Simulation summary

ZnFe2Se4 (No. 227) | PET-OMat-S (machine-learned potential) (remark: not the ground state) | V/N: 19.2 Å3/atom